Calculated properties

r²SCAN+rVV10//rev-vdW-DF2 predicts that the reaction Rh(cyclo[CCH2CH2CHCHCH2CH2CH])(Cp)* → Rh(Cp)* + cyclo[CCH2CH2CHCHCH2CH2CH]* on Rh(100) (remark: this method puts whole depositions too far uphill; an adsorbate's ring lies on the surface, and has nearly left its metal) has a surface reaction energy ΔE, each adsorbate in its own cell of -0.03 eV.
rev-vdW-DF2 predicts that the reaction Ir(hfac)(CO)2* + H* → Ir(CO)2* + Hhfac* on Ir(211) (Hhfac: hexafluoroacetylacetone (enol), hfac: hexafluoroacetylacetonate) (remark: this method puts whole depositions too far uphill) has a surface reaction energy ΔE, each adsorbate in its own cell of -0.38 eV.